First-principles data

* rhombohedral hafnium tantalum vanadium carbide Hf2Ta2V3C7 (#160), point defect Ti(V) (site 3 of 3), with 11.1% titanium: DFT-PBEsol D(E) averaged from about 0.4 eV below to about 0.4 eV above EF 0.365 states/eV per atom
* PdPt3S8 (C2/m): DFT-r2SCAN D(E) averaged from about 0.4 eV below to about 0.4 eV above EF 0.561 states/eV per atom
* YNbSn (P4/nmm), (100) surface, 6.2 Å film: DFT-r2SCAN workfunction 3.7 eV
* monoclinic indium gallium aluminum antimonide In3Ga4AlSb8 (#8), point defect Al(In)× (site 2 of 3), 48 atoms/cell: DFT-HSE06 computed widest DOS gap near the Fermi level EF 0.339 eV, computed HOMO-LUMO energy gap ΔEHL 0.339 eV
* rhombohedral hafnium tantalum carbide HfTaC2 (#166), point defect Zr(Hf), substituted fraction x = 1/7: DFT-r2SCAN cell parameter a 3.211 Å, unit-cell parameter c 15.81 Å, ⟨d⟩ from the doped site to its 6 NNs 2.319 Å, per-atom volume change ΔV/V0 0.360 %
* monoclinic Cs2Cd2OSe2 (#12), (010)-oriented surface, 10.8 Å thick: EV93 conduction band minimum below the vacuum level 2.2 eV
* trigonal strontium magnesium gold germanide SrMgAu2Ge2 (#164), (11-20)-oriented surface, 4.4 Å thick: DFT (LDA) (remark: doubtful: it includes the strain energy of another functional's geometry) γ_surf 1.0 J m⁻²
* Ba2Pt4Ga3Sb (C222), Y substituting for Ba, 1 in 6: r2SCAN+D3(BJ)-ATM substitutional energy -0.2 eV
* monoclinic In2Ga2S3Se3 (#5), (100)-oriented surface, 9.5 Å thick: DFT-PBEsol ionization potential (IP) 5.8 eV
* tetragonal lithium uranium nitride LiUN2 (#141), point defect Y(U), with 12.5% yttrium: DFT-PBEsol cell parameter a 4.331 Å, unit-cell parameter c 10.95 Å, ⟨d⟩ from the doped site to its 6 NNs 2.362 Å, per-atom volume change ΔV/V0 -0.217 %
* tetragonal intermetallic W2CoPt (#139), (100)-oriented surface, 7.5 Å thick: EV93 workfunction 4.0 eV
* NiAl5 (I4/mcm), neutral Al-on-Ni antisite, 48-atom cell, Ni-rich: DFT-HSE06 (remark: doubtful: it includes the strain energy of another functional's geometry) E_f 3.4 eV